First-principles data

Within PBEsol, substitutional Cd on the Ag site in L12 Ag3In (1 of 24 replaced) (remark: doubtful) is found to have a substitutional energy of 0.06 eV.